Zn2ScPd3 (space group P4/mmm) | PET-OMat-S (machine-learned potential) | wavenumber of the lowest-lying optical phonon at the Brillouin zone centre (negative if imaginary) 83.30 cm⁻¹
orthorhombic CaZrO3 (space group Pnma), -1.6% uniaxial strain along [010] | DFT (r2SCAN) | theoretical band-gap energy 4.52 eV